Simulation summary

| Compound | Theory | Remark | Reaction energy at infinite separation of the adsorbed species [eV] |
|---|---|---|---|
| CH₃C(C)CH₃(a) → CH₃C(C)CH₂(a) + H(a) on the Ru(101̄5) facet | optB88-vdW//rev-vdW-DF2 | not checked against measurements | -0.68 |
| surface reaction AlF(ads) → Al(ads) + F(ads) on Mo(111) | RPBE//rev-vdW-DF2 | this method puts whole depositions too far uphill | 0.05 |